First-principles data

Formula & Space group & Case & Functional & Surface energy [J/m²] \\
\hline
Hf2Ta2C3 & C2/m & (201) surface, ending in Hf over C & r2SCAN meta-GGA & 2.6 \\
Ba2Ge2Te5 & Pna21 & (100) surface, ending in 2 Te over Ba & r2SCAN+rVV10 & 0.5 \\